Within r2SCAN meta-GGA, Ca3Al6N8 (Pbam) is found to have a net moment of 0.0 μB per atom.